Calculated properties

At the r2SCAN+SOC level, a Hf-for-Zr substitution (HfZr) (14-fold site) in orthorhombic Zr$_3$AlN (Cmcm, no. 63) (substitution level 1/18) shows a DOS near E$_F$ (about ±0.4 eV) of 0.542 states/eV per atom. At the HISS level, an Os-for-Ru substitution (OsRu) in tetragonal RuSn$_2$ (I4/mcm, no. 140) (dopant: Os, 12.5%) shows a DOS near E$_F$ (about ±0.4 eV) of 0.404 states/eV per atom. According to DFT-HSE06, a neutral Rh vacancy (VRh) (site 3 of 3) in tetragonal La$_2$Rh$_4$Ga$_3$Al (P-4m2, no. 115) (30 atoms per supercell) has a DOS near E$_F$ (about ±0.4 eV) of 0.447 states/eV per atom. At the DFT-PBEsol level, tetragonal CaPdPtGe$_2$ (I-4m2, no. 119) shows a DOS near E$_F$ (about ±0.4 eV) of 0.507 states/eV per atom. According to vdW-DF3-opt1, orthorhombic copper germanium sulphide (Imm2, no. 44) has a DOS near E$_F$ (about ±0.4 eV) of 0.151 states/eV per atom. According to DFT-PBEsol, a Bi-for-Sn substitution (BiSn) (5-fold site) in monoclinic ZrSnS$_2$Se$_2$ (Cm, no. 8) (substitution level 1/4) has a DOS near E$_F$ (about ±0.4 eV) of 0.251 states/eV per atom. According to GAM, a Ga-for-Ti substitution (GaTi) in orthorhombic CaTi$_2$O$_4$ (Cmcm, no. 63) (substitution level 1/12) has a DOS near E$_F$ (about ±0.4 eV) of 0.491 states/eV per atom. At the r2SCAN+SOC level, monoclinic SrAu$_6$Ga$_2$ (C2/m, no. 12) shows a DOS near E$_F$ (about ±0.4 eV) of 0.337 states/eV per atom.